Computed values

rev-vdW-DF2 run on amorphous SiO2 with a surface OH density of 4.1 nm⁻², band of the bend of OH bonded to Si (the higher in wavenumber of 2 such; one mode per cell) at the reacting site after the step O-H* + Si(nPr)(OMe)3 → O-Si(OMe)3* + C3H8, simulation cell of 1.5 nm² (remark: such values missed their lab check in r2SCAN+rVV10; one small patch, and a learned potential made the glass; the product may have lower forms) finished: harmonic vibrational wavenumber ν̃ = 1200 1/cm